DFT results

| Crystal | Case | Method | Remark | Result |
|---|---|---|---|---|
| amorphous In-Ga-Zn-O (In:Ga:Zn = 2:1:2) | O atom (neighbours Zn at 1.99 Å (which has 4 O), In at 2.05 Å (4 O), In at 2.12 Å (5 O), Zn at 2.12 Å (4 O); 3.0 Å from the defect) at an O vacancy (charge 0; the missing O was bonded to 1 In, 1 Ga and 1 Zn; nearest metals Ga at 1.6 Å, Zn at 1.6 Å, In at 2.0 Å, In at 3.5 Å and Ga at 3.6 Å) | HSE06 on r2SCAN geometries | such values missed their lab check; a learned potential made the glass | oxygen-17 quadrupolar coupling C_Q 3.62 MHz; EFG asymmetry parameter η 0.29 |
| amorphous oxide of In and Zn in the atomic ratio 1:3 | O atom (bonded to 1 In and 3 Zn; 2.59 Å from the defect) at an O vacancy holding one H (charge -1; as H on metal; the missing O was bonded to 3 In and 1 Zn; nearest metals In at 1.7 Å, Zn at 2.0 Å, Zn at 2.2 Å, Zn at 2.7 Å and Zn at 3.0 Å) | HSE06 on r2SCAN geometries | such values missed their lab check; a learned potential made the glass; it may ionize in a larger cell; metals trap two of the electrons, and in HSE06 such forms are almost never as stable as charge +1 | oxygen-17 quadrupolar coupling C_Q 3.65 MHz |
| amorphous oxide of In and Zn in the atomic ratio 1:5 | O atom (bonded to 1 In and 3 Zn; 2.90 Å from the defect) at an O vacancy holding one H (charge -1; as H on metal; the missing O was bonded to 4 Zn; nearest metals Zn at 1.8 Å, Zn at 1.9 Å, Zn at 2.1 Å, Zn at 2.7 Å and Zn at 3.1 Å) | HSE06 on r2SCAN geometries | such values missed their lab check; a learned potential made the glass; it may ionize in a larger cell; metals trap two of the electrons, and in HSE06 such forms are almost never as stable as charge +1 | oxygen-17 quadrupolar coupling C_Q 2.76 MHz |
| amorphous oxide of Ga and Zn in the atomic ratio 2:1 | O atom (bonded to 2 Ga and 1 Zn; 3.62 Å from the defect) at interstitial H (charge +1; as a hydroxyl; nearest metals Zn at 2.3 Å, Ga at 2.4 Å, Zn at 2.6 Å, Zn at 2.8 Å and Ga at 3.1 Å) | HSE06 on r2SCAN geometries | such values missed their lab check; a learned potential made the glass | oxygen-17 quadrupolar coupling C_Q 5.71 MHz |
| amorphous In-Zn oxide (In:Zn = 1:1) | O atom (bonded to 1 In and 2 Zn; 1.72 Å from the defect) at interstitial H (charge +1; as a hydroxyl; nearest metals In at 2.5 Å, In at 2.7 Å, In at 2.7 Å, Zn at 2.8 Å and Zn at 2.9 Å) | DFT (r2SCAN) | such values missed their lab check; a learned potential made the glass; includes a lasting rearrangement of the glass | oxygen-17 quadrupolar coupling C_Q -3.18 MHz; EFG asymmetry parameter η 0.88 |
| amorphous oxide of In and Zn in the atomic ratio 2:1 | O atom (bonded to 3 In and 1 Zn; 3.78 Å from the defect) at an O vacancy holding two H (charge 0; as two H on metals; the missing O was bonded to 2 In and 2 Zn; nearest metals In at 2.1 Å, Zn at 2.2 Å, Zn at 2.3 Å, In at 2.3 Å and Zn at 3.3 Å) | DFT (r2SCAN) | such values missed their lab check; a learned potential made the glass | oxygen-17 quadrupolar coupling C_Q -3.02 MHz; EFG asymmetry parameter η 0.31 |
| amorphous In-Ga-Zn-O (In:Ga:Zn = 2:2:1) | O atom (bonded to 2 In and 1 Ga; 2.62 Å from the defect) at interstitial H (charge +1; as a hydroxyl; nearest metals Ga at 2.3 Å, Zn at 2.5 Å, Zn at 2.9 Å, In at 3.0 Å and In at 3.1 Å) | LAK on r2SCAN geometries | such values missed their lab check; a learned potential made the glass | oxygen-17 quadrupolar coupling C_Q -3.44 MHz |
| a-InGaZnO4 | O atom (bonded to 1 In and 2 Ga; 3.09 Å from the defect) at interstitial H (charge -1; as H on metal; nearest metals Ga at 1.8 Å, In at 2.0 Å, Zn at 2.3 Å, Ga at 2.9 Å and In at 3.2 Å) | LAK on r2SCAN geometries | such values missed their lab check; a learned potential made the glass; usually not the lowest form at this charge; includes a lasting rearrangement of the glass | oxygen-17 quadrupolar coupling C_Q 3.64 MHz |